Sr7MgBi4I4 (space group Pc); r²SCAN+rVV10; shear modulus G: 15 GPa; modulus of elasticity: 38 GPa
TiRuTe (space group #216); r²SCAN+rVV10; shear modulus G: 60 GPa; modulus of elasticity: 161 GPa
Ni(HNO3)(NO3)2 (space group #7); r²SCAN+U+rVV10; shear modulus G: 10 GPa; modulus of elasticity: 26 GPa
Y7Cu3Te12 (space group #1); r²SCAN+rVV10; shear modulus G: 23 GPa; modulus of elasticity: 58 GPa
ordered Sr0.5Ca0.5HfO3 (space group #11); r²SCAN+rVV10; shear modulus G: 98 GPa; modulus of elasticity: 248 GPa
NiAl2O4 (space group #1); r²SCAN+U; shear modulus G: 102 GPa; modulus of elasticity: 264 GPa
WMnIr2 (space group #51); r2SCAN; shear modulus G: 125 GPa; modulus of elasticity: 323 GPa
Hf4NbC4N (space group #8); PBEsol; shear modulus G: 203 GPa; modulus of elasticity: 486 GPa
GaAlS3 (space group #160); r²SCAN+rVV10; shear modulus G: 29 GPa; modulus of elasticity: 73 GPa
InZrTe (space group P4/nmm); r²SCAN+rVV10; shear modulus G: 51 GPa; modulus of elasticity: 129 GPa
Cs2NaYH6 (space group #225); r2SCAN; shear modulus G: 13 GPa; modulus of elasticity: 32 GPa
PbMo2O8 (space group I-4); r²SCAN+U; shear modulus G: 17 GPa; modulus of elasticity: 48 GPa
BaCa2NTe (space group P4/mmm); PBEsol; shear modulus G: 29 GPa; modulus of elasticity: 71 GPa
Cs2BeSiTe2Se2 (space group C2); r2SCAN; shear modulus G: 6 GPa; modulus of elasticity: 16 GPa
WTcIr2 (space group #40); r2SCAN; shear modulus G: 213 GPa; modulus of elasticity: 534 GPa
GeSe2 (space group P42/nmc); r²SCAN+rVV10; shear modulus G: 14 GPa; modulus of elasticity: 35 GPa [experimental value: GeSe2 (amorphous): shear modulus = 11 GPa, Young's modulus = 27.5 GPa]
TlVO3 (space group #62); r2SCAN; shear modulus G: 8 GPa; modulus of elasticity: 21 GPa
double perovskite Sr2CdWO6 (space group #14); r2SCAN; shear modulus G: 55 GPa; modulus of elasticity: 146 GPa
Sr7Ge2Te3 (space group #12); r²SCAN+rVV10; shear modulus G: 17 GPa; modulus of elasticity: 43 GPa
ordered CsIn0.5Ga0.5Se2 (space group #5); r2SCAN; shear modulus G: 6 GPa; modulus of elasticity: 16 GPa
PbZrO4 (space group #88); r2SCAN; shear modulus G: 42 GPa; modulus of elasticity: 116 GPa
Pb2GeO4 (space group #135); r2SCAN; shear modulus G: 20 GPa; modulus of elasticity: 55 GPa
Ca3V2O8 (space group #70); r2SCAN; shear modulus G: 34 GPa; modulus of elasticity: 91 GPa
Ag32SbO16N15S8 (space group #1); r2SCAN; shear modulus G: 15 GPa; modulus of elasticity: 41 GPa